HSE06 on r2SCAN+rVV10 geometries gives AlN with dual cation substitution by Ga (8.33%) and Lu (8.33%) in the layered-hexagonal (h-BN-type) phase, layers held planar (relaxed lattice parameters and positions (zero stress), one Al40Ga4Lu4N48 SQS, no configurational averaging) (remark: not checked against measurements) a ΔE_VBM with respect to the wurtzite phase (aligned at anion sites) of 1.15 eV and a CBM offset from the wurtzite phase with alignment at the anions of 0.20 eV.

r2SCAN predicts that amorphous Ru80P20 with one added Ta atom (seeded in the largest open-volume sites and relaxed, site-averaged) (remark: not checked against measurements; a learned potential made the glass; other atoms move most in some hops) has a transition-state solution energy for the easiest hop, relative to bulk tantalum of 1.05 eV.

r2SCAN gives Ti substituting for Al at the coincidence interface of Al-terminated θ-CuAl2(001) with Ti(0001) (substitution on the most open Al site at one solute atom per 1.08 nm², 3:15 surface-cell supercell, twisted 15°, Ti strained by 0.1% and -3.6%) (remark: not checked against measurements; an idealized interface, with no sites tried inside the Ti; the partner has distorted; the host has moments that may be an artifact; the interface was relaxed in a higher electronic state) a segregation energy relative to a substitutional site in bulk CuAl2 (negative = favorable segregation) of 0.58 eV.

r2SCAN predicts that the point defect Cu_{Ga} in cubic gallium arsenide (total magnetization (μB): 1 for q = -1, 0 for q = -2) (remark: such barriers missed their lab check, and real ones can be far lower) has an electron capture barrier E_b (classical, CCD, initial charge state q = -1) of 0.52 eV, a Marcus barrier for electron capture in charge state -1 of 0.69 eV and a Marcus barrier height for hole trapping at the defect with charge -2 of 0.50 eV.

r2SCAN on HSE06 geometries gives the F_{C}-Sc_{Si} complex in 4H-silicon carbide (4H polytype, charge -1, spin 1/2, on the hexagonal site of Si and the quasi-cubic site of C, about Cs symmetry, nucleus: C with 4 Si at 1.88 to 1.89 Å, 6.36 Å from the atom with the most spin, mean of 2 alike) a Voronoi spin population of the atom of 0.011 electrons.

r2SCAN predicts that the 21 O atoms (those within 4 Å of the defect) at an O vacancy with one H 3.8 Å away (charge -1; as H on metal; the missing O was bonded to 1 Ga and 2 Zn; the metals nearest to the vacant site are In at 1.6 Å, In at 1.8 Å, Zn at 1.9 Å, Zn at 3.5 Å and In at 3.6 Å) in amorphous In-Ga-Zn oxide (In:Ga:Zn = 5:1:3) (remark: not checked against measurements; a learned potential made the glass; it may ionize in a larger cell; metals trap two of the electrons, and in HSE06 such forms are almost never as stable as charge +1; without the cell's charged background, about 0.2 eV higher per unit of positive charge) has an average initial-state O 1s BE shift vs. the same atoms in the defect-free cell of -0.12 eV.

rev-vdW-DF2//r2SCAN+rVV10 gives the etch step (*Ge)(*GeH)(*Si)Si(OH) + HCl(g) → (*GeH)(*Si)SiCl(OH) + *GeH (HCl breaking the Si-Ge back bond) on OH/H-terminated Si0.5Ge0.5(100) (OH on Si and H on Ge in each dimer, alternating sides of the row) (scission of the 2.39 Å bond at the Si center initially coordinated by one O (1.66 Å), one Si (2.36 Å) and two Ge (2.39, 2.47 Å), 1.22 nm² cell) (remark: not checked against measurements; one random arrangement of the alloy) a reactant adsorption energy (negative if bound) of -0.49 eV and a ΔE (separated reactants → product) of -0.33 eV.

RPBE//r2SCAN+rVV10 predicts that the reaction O(surface) + H2S(g) → S(surface) + H2O(g) on initially bare amorphous InGaZnO4, after replacing 7.7 O per nm² by S (1.16 nm² cell) (remark: not checked against measurements; a rebuilt layer, which a real surface needn't reach; one patch of a glass that a learned potential made; the slab may be too thin) has a cumulative average reaction energy up to this coverage, starting from zero of -0.96 eV and an average reaction energy from 6.0 per nm² to this coverage of -0.89 eV.

optB88-vdW//rev-vdW-DF2 predicts that cyclo[CH2CH2CH2CH2CH2CH2CH2CH]* → cyclo[CH2CH2CH2CH2CH2CH2CHCH]* + H* on Rh(100) (remark: not checked against measurements) has a reaction energy relative to isolated adsorbed species, without coadsorbate interactions of -0.51 eV.

ωB97M-V/SMD//B3LYP-D4 with no outer waters predicts that [Zn(C6H5N3)2(H2O)4]2+ (solvent: water) (octahedral, singlet, ligand bound by 2 ring N, protonated at ring N ×2; ligand, in any protonation state: benzotriazole) has a highest occupied MO energy of -9.288 eV, a LUMO energy (may be a diffuse state) of 0.148 eV, a gas-to-solution transfer energy (continuum solvent model) of -723.2 kJ/mol and an electric dipole moment μ (centre-of-mass origin) of 8.40 D.

r2SCAN molecular dynamics predicts that one impact of a neutral 75 eV Ar atom on m-HfO2(-111) fluorinated to 18.3 F atoms/nm² (normal incidence, aimed 0.1 Å from the highest Hf atom, on a line passing 0.54 Å from an F 1.8 Å above the top and 0.10 Å from an Hf at the top, slab at 0 K, depths below the host's highest atom, negative above it) (remark: one trajectory, not a mean) has a kinetic energy of the projectile at t = 20.7 fs of 24.91 eV, a kinetic energy of the projectile at t = 27.9 fs of 13.32 eV, a kinetic energy of the projectile at t = 50.5 fs of 16.76 eV, a kinetic energy of the projectile at t = 70.8 fs of 17.06 eV, a kinetic energy of the projectile at t = 92.3 fs of 17.05 eV and a kinetic energy of the projectile at t = 113.7 fs of 17.10 eV.

HSE06 on r2SCAN geometries predicts that a metal with a share of the trapped electrons at interstitial H (charge -1; with two electrons trapped on metals) in a-InGaZnO (In:Ga:Zn = 1:4:1) (remark: such values missed their lab check; a learned potential made the glass; some sites may ionize in a larger cell; most sites include a lasting rearrangement of the glass; most sites are probably less stable than at charge +1) has a mean absolute ⁷¹Ga NQCC (C_Q) across 17 sites where that atom is Ga of 23.4 MHz, an absolute ⁷¹Ga C_Q (lowest of 17 sites where that metal is Ga) of 10.2 MHz, a largest magnitude of the ⁷¹Ga quadrupole coupling constant C_Q over 17 sites where the metal is Ga of 35.4 MHz and a SD (1σ) of absolute ⁷¹Ga C_Q values (17 Ga sites) of 7.4 MHz.

HSE06 gives the point defect Pt_{Ga} in wurtzite gallium nitride [P63mc] (charge +1, spin 1, about Cs symmetry, nucleus: N with 3 Ga at 1.95 to 1.96 Å and 1 Pt at 2.11 Å, 2.11 Å from the atom with the most spin) (remark: the ground state is unsure) a p-orbital spin population in the atom's PAW sphere of 0.224 electrons.

PBEsol ΔSCF on r2SCAN+rVV10 geometries gives a C atom (in C2H5Al; bonded to 3 H and Al) of reacted AlMe2Cl (split into C2H5Al (on Ta), H (on Ta) and Cl (on Ta)) on clean Ta(110) (θ = 0.81 nm⁻²) (remark: not checked against measurements; other products may be lower; a charge-transfer final state, so the main line may lie higher) a vacuum-referenced C 1s BE shift (adsorbate-free substrate's work function added) from the vapor-phase Me2AlCl value for C with bonds to 3 H and Al of -1.47 eV.

rev-vdW-DF2 predicts that adsorbed CHCC splitting into adsorbed CH and C2 on the η2-CuAl(001) slab (Al/Cu-terminated, axes b < c < a) (remark: this method missed its lab check; the surface itself rearranges; a much lower path may exist) has an intrinsic activation energy of the surface step, from the adsorbed reactant of 1.93 eV.

DD-PBE0 on HSE06 geometries predicts that the F_{O}-Hf_{Al} complex in alpha-alumina [R-3c] (charge +1, spin 1/2, about C1 symmetry, nucleus: Al with 6 O at 1.84 to 2.00 Å, 3.61 Å from the atom with the most spin) (remark: the isotropic part lacks core polarization) has an isotropic hyperfine parameter a for ²⁷Al of 16.7 MHz and a ²⁷Al anisotropic hyperfine constant b (A∥ = a + 2b) of 0.96 MHz.